DFT results

1. monoclinic hafnium oxide, substitutional bismuth impurity at the hafnium site, spin magnetic moments of 0 and 1 μB in charge states +1 and 0, respectively: HISS (remark: one charge is never the lowest (negative U); the host also self-traps holes; such values missed their lab check) vertical emission energy if radiative (hole capture at charge 0) 1.52 eV, vertical photoionization energy (hole release from charge +1) 4.03 eV